DFT results

ordered Hg0.5Zn0.5S in No. 33, (010) facet, 11.9 Å film by EV93 => ionization energy 5.55 eV